Computed values

* F at the Σ11 (332) symmetric tilt grain boundary about [1$\bar{1}$0] in bcc Mo, areal solute density 1/0.93 nm⁻²: RPBE (remark: the same calculation in r2SCAN missed its lab check) min E$_{seg}$ vs. substitutional solute in bulk Mo (E$_{seg}$ < 0: segregation favored) -2.09 eV